Simulation summary

| crystal | space group | case | theory | surface energy γ [J m-2] |
|---|---|---|---|---|
| Ti₂W₃ | #166 | (0001) surface, d_slab = 9.1 Å | r²SCAN | 2.80 |
| L10 PdCd | - | (110) surface, d_slab = 10.6 Å | PBEsol | 1.24 |